Formula, Symmetry, Case, Theory, Result
IrPt7Si8, Pm, (100) plane strained biaxially by +3%, r²SCAN, longest Pt–neighbour distance in the first coordination sphere 3.053 Å; out-of-plane strain normal to (100) -2.340 %
PtPdSi2, Pmc21, (001) plane strained biaxially by -2%, GGA-PBE, longest Pt–neighbour distance in the first coordination sphere 2.970 Å; out-of-plane strain normal to (001) 2.206 %
Pt3PdSi4, Pm, (010) plane strained biaxially by +1.5%, LDA, longest Pt–neighbour distance in the first coordination sphere 2.920 Å; out-of-plane strain normal to (010) -1.912 %
Ti3PtSi4, Pm, (001) plane strained biaxially by -1.5%, GGA-PBEsol, longest Pt–neighbour distance in the first coordination sphere 2.828 Å; out-of-plane strain normal to (001) 2.301 %
PtCuAl4, Cmmm, under 12 GPa, r²SCAN, longest Pt–neighbour distance in the first coordination sphere 2.803 Å; relative volume change -8.053 %
Li2Pt5Zn5, Cmm2, (001) plane strained biaxially by -0.5%, GGA-PBEsol, longest Pt–neighbour distance in the first coordination sphere 3.168 Å; out-of-plane strain normal to (001) 0.382 %
RhPtPb4, Cmme, -, GGA-PBE, longest Pt–neighbour distance in the first coordination sphere 3.054 Å
NbPt3S6Se2, P2/m, under 4 GPa, PBE+D3(BJ), longest Pt–neighbour distance in the first coordination sphere 2.535 Å; relative volume change -6.771 %